GeSi3 (space group P2/m, No. 10) by HSE06@PBE (remark: doubtful: a single step from semilocal orbitals may not be sound here) => computed band gap 0.74 eV
InGa5As6 (space group P3m1, No. 156), -3% axial strain along [0001] at fixed cross-section by GFN1-xTB (tight binding) => elastic strain energy 8.437 meV per atom, tension-positive uniaxial stress -3.655 GPa
CrB-type ThIr by r²SCAN+SOC => average DOS within approximately ±0.2 eV of the Fermi level 0.574 states/eV per atom, mean magnitude of the group velocity on the Fermi surface 5.953 10⁵ m/s
2H-AlP by LAK => lowest zone-center optical phonon frequency (negative if imaginary) 130.3 cm⁻¹
zinc-blende AgI, I-4m2 starting geometry by GFN1-xTB (tight binding) => computed band gap 2.67 eV [experimental value: band gap 2.8 eV (zincblende)]
wurtzite MgTe (space group P63mc), +1% biaxial strain in the (0001) plane by PBE0@PBE => computed Eg^dir 3.701 eV [experimental value: unstrained MgTe (β, wurtzite, P63mc): band gap 3.49 eV (direct)]
L12 Ni3Ge, at a pressure of 4 GPa by GGA-PBEsol => computed band gap 0.00 eV
Sc2O2Se (space group I4/mmm), at 10 GPa by GGA-PBE => average volume per atom 13.8 Å³/atom